Simulation summary

When a film with its surfaces parallel to the (101) planes of Ga2Ni2Sr (about 12 Å thick (on the ordered crystal's own axes)) is calculated with MS-PBEl, the E_vac − E_F is 4.1 eV.
We ran DFT (LDA) on Sc3Se2S(100) [Immm] (7.5 Å film) and found that its E_vac − E_F is 3.5 eV.
When a two-dimensional crystal of ordered ScSbSe1.5Te1.5 [Cm] (3 layers) is calculated with r²SCAN+rVV10 (remark: doubtful), the E_vac − E_F is 4.0 eV.
We ran DFT-r2SCAN on Mn2La3N5(010) [Immm] (5.6 Å film) (remark: not the ground state; doubtful) and found that its E_vac − E_F is 3.1 eV.
When a (110) film of GaO (about 9 Å thick, with In for the outermost Ga) is calculated with DFT (LDA), the E_vac − E_F is 5.0 eV.
We ran rev-vdW-DF2 on a two-dimensional crystal of Nb2PtSe6 [C2/m] (2 layers) and found that its E_vac − E_F is 5.3 eV.
When the (110) surface of CrRu2Zn [P4/mmm] (4.1 Å film) is calculated with HISS (remark: doubtful), the E_vac − E_F is 4.8 eV.
When Ga2PdBa2(010) [C2/m] (8.6 Å film) is calculated with DFT-PBEsol, the E_vac − E_F is 2.7 eV.
We ran DFT-PBEsol on Nb4Ta3(110) [I4/mmm] (7.0 Å film) and found that its E_vac − E_F is 4.8 eV.
When a film with its surfaces parallel to the (100) planes of CuIr2Nb (about 8 Å thick ({110} on the underlying tetragonal axes), with Pd for the outermost Cu) is calculated with rev-vdW-DF2, the E_vac − E_F is 5.1 eV.
We ran DFT-PBEsol on SnMoTi(110) [I4/mmm] (4.4 Å film) and found that its E_vac − E_F is 4.2 eV.
We ran DFT-PBEsol on CuIrMg3(100) [Cmcm] (6.7 Å film) (remark: doubtful: the cell's symmetry or starting geometry may have kept it from a lower structure) and found that its E_vac − E_F is 4.0 eV.